At the TPSS level, Cd2SrC3N6 (C2/m) (remark: doubtful: it includes the strain energy of another functional's geometry) shows an alloy formation enthalpy from the R-3m parent compounds CdCN2 and SrCN2 of 5.131 meV per atom.